DFT results

Formula  System  Functional  Remark  log10 of the relative uptake rate on W(110) versus SiO2 at 150 °C  log10 of the relative uptake rate on W(110) versus SiO2 at 250 °C  log10 of the relative uptake rate on W(110) versus SiO2 at 350 °C
clean tungsten (110) versus OH-terminated amorphous SiO2 (4.1 OH/nm²)  initial uptake of AlCl3 with no inhibitor, partial pressure of the precursor: 10 Pa  transition-state theory on optB88-vdW//r2SCAN+rVV10 (no better than guessing on published processes)  r2SCAN+rVV10 missed its lab check on sticking probabilities; first steps on ideal surfaces, not a film's selectivity; one patch of a glass that a learned potential made; the reference surface relaxed to a lower form; the slab has a lower form; this approach missed its lab check on selectivity; uptake on SiO2 may be too high; uptake on W(110) may be too high  0.0  0.0  0.0